[r²SCANh] Sr2CaB6O12 (space group R-3): onset of strong absorption (10 per μm) = 8.169 eV, reflectance at 589 nm = 5.741 %, refractive index at 589 nm = 1.630, extinction coefficient at 589 nm = 0.000, refractive index at 193 nm = 1.819, extinction coefficient at 193 nm = 0.000